Simulation summary

Compound & Space group & Method & Result & lab value \\
\hline
cubic Ir1 Sn2 & Fm$\bar{3}$m & r²SCAN & lattice parameter a 6.367 Å & a = 6.34 Å (cF12) \\
orthorhombic H3 K1 O6 Se2 & Pbcn & r²SCAN & ΔE$_{f}$ -1.1 eV per atom & formation enthalpy = -1329.1 kJ/mol, or -1.1479 eV/atom (polycrystal, 298.15 K, solution calorimetry) \\